{"formula": "bare NiSi(010), in the setting Pnma, whose b is the shortest axis", "case": "intact adsorbed SiHCl3, coverage 0.89 per nm²", "xc": "r2SCAN on r2SCAN+rVV10 geometries", "remark": "the thin slab distorts; the surface is metastable, as it has a lower form; at best metastable, as a reacted form is lower", "work function (WF) of the surface with the adsorbed species [eV]": 5.08}
{"formula": "bare, unpassivated (100) TiN", "case": "intact adsorbed ZrCl4, coverage 0.86 per nm²", "xc": "r2SCAN on r2SCAN+rVV10 geometries", "work function (WF) of the surface with the adsorbed species [eV]": 3.70}
{"formula": "Ru(0001) slab with an ordered (2×2) overlayer of O adatoms in threefold hcp positions (¼ monolayer)", "case": "reacted Si2Cl6 (split into Cl4Si2 (on O and Ru) and 2 × Cl (on Ru)), coverage 0.99 per nm²", "xc": "r2SCAN on r2SCAN+rVV10 geometries", "remark": "other products may be lower", "work function (WF) of the surface with the adsorbed species [eV]": 5.27}
{"formula": "bare Al(111)", "case": "reacted O2 (split into 2 × O (on Al)), coverage 0.91 per nm²", "xc": "r2SCAN on r2SCAN+rVV10 geometries", "remark": "other products may be lower", "work function (WF) of the surface with the adsorbed species [eV]": 4.04}
{"formula": "bare Ir(111)", "case": "reacted Ru(EtCp)2 (split into C14H17Ru (on Ir) and H (on Ir)), coverage 0.98 per nm²", "xc": "r2SCAN on r2SCAN+rVV10 geometries", "remark": "other products may be lower", "work function (WF) of the surface with the adsorbed species [eV]": 3.74}
{"formula": "uncovered (111) face of CoSi2 with a terminal silicon–cobalt–silicon trilayer", "case": "intact adsorbed MoO2Cl2, coverage 0.91 per nm²", "xc": "r2SCAN on r2SCAN+rVV10 geometries", "remark": "partly dissociated, with a bond stretched by over 18%", "work function (WF) of the surface with the adsorbed species [eV]": 5.77}
{"formula": "adsorbate-free Cu(111)", "case": "intact adsorbed SiH2I2, coverage 1.14 per nm²", "xc": "r2SCAN on r2SCAN+rVV10 geometries", "remark": "partly dissociated, with a bond stretched by over 18%; at best metastable, as a reacted form is lower", "work function (WF) of the surface with the adsorbed species [eV]": 4.48}
{"formula": "bare, unpassivated (110) NiAl", "case": "intact adsorbed N2H4, coverage 1.08 per nm²", "xc": "r2SCAN on r2SCAN+rVV10 geometries", "work function (WF) of the surface with the adsorbed species [eV]": 4.30}
{"formula": "bare, unpassivated (110) RuAl", "case": "intact adsorbed AlMeCl2, coverage 1.00 per nm²", "xc": "r2SCAN on r2SCAN+rVV10 geometries", "remark": "at best metastable, as a reacted form is lower", "work function (WF) of the surface with the adsorbed species [eV]": 4.91}
{"formula": "adsorbate-free Rh(111)", "case": "intact adsorbed hexafluoroacetylacetone (enol), coverage 1.01 per nm²", "xc": "r2SCAN on r2SCAN+rVV10 geometries", "work function (WF) of the surface with the adsorbed species [eV]": 5.40}
{"formula": "Mo(110), with half a layer of O in threefold hollows (2×1)", "case": "adsorbed product of the step HfCl4 → HfCl3* + Cl*, coverage 0.89 per nm²", "xc": "r2SCAN on r2SCAN+rVV10 geometries", "remark": "the product may have lower forms", "work function (WF) of the surface with the adsorbed species [eV]": 5.23}